| formula | case | functional | remark | NQCC C_Q for ¹⁷O [MHz] |
|---|---|---|---|---|
| InGaZnO4 (amorphous, low density, 5.24 g/cm³) | O atom (bonded to 3 In and 1 Ga at 1.83 to 2.61 Å), pristine structure from quench run 8 | r2SCAN with semicore states | such values missed their lab check; a learned potential made the glass | -2.67 |